compound & space group & functional & remark & formation enthalpy [eV atom⁻¹] \\
\hline
TaGeP & P4/nmm & revTPSS & doubtful: it includes the strain energy of another functional's geometry & -0.5 \\
TiGeSi & C2/m, monoclinic & DFT-r2SCAN & - & -0.3 \\
PdCuAsO & P4/nmm & OFR2 & - & -0.3 \\
ZrPd2Mg & P6_3/mmc, hexagonal & GAM & - & -0.4 \\
Ca2SnS4 & Pbam, orthorhombic & DFT-r2SCAN & - & -1.6 \\
Hg4ZnS2Se3 & Imm2, orthorhombic & DFT-PBEsol & - & -0.3 \\
InAl4As4Sb & R3m, rhombohedral & optB86b-vdW & doubtful: it includes the strain energy of another functional's geometry & -0.3 \\
Ag3In2GaO6 & C2/m, monoclinic & PBEsol+D3(BJ) & doubtful: it includes the strain energy of another functional's geometry & -1.2 \\
Pb6Se3TeS2 & C2/m, monoclinic & DFT-PBEsol & - & -0.5 \\
ordered Hf0.5Zr1.5Ag & P4mm, tetragonal & DFT-r2SCAN & - & -0.1 \\
Na3LiSn2O6 & P1, triclinic & MS0 & doubtful: it includes the strain energy of another functional's geometry & -1.8 \\
ordered PbS0.6Te0.4 & C2/m, monoclinic & SevenNet-l3i5 (machine-learned potential) & - & -0.5 \\
GaAl2PBi2 & P3m1, trigonal & MS2 & doubtful: it includes the strain energy of another functional's geometry & 0.0 \\
ScV3O6 & R3, rhombohedral & DFT-PBEsol & - & -2.6 \\
Co7Al & Fm-3m & DFT-r2SCAN & - & -0.1 \\
Al5N3P2 & R3m, rhombohedral & DFT-PBEsol & - & -0.8 \\